DFT results

Q: What does r2SCAN give for ZrZn₂Si in P4/mmm?
A: The computed electronic band gap is 0.00 eV.

Q: What does HSE06 give for C₁₂H₁₆FeN₂O₈ in C2/m?
A: The computed electronic band gap is 2.35 eV.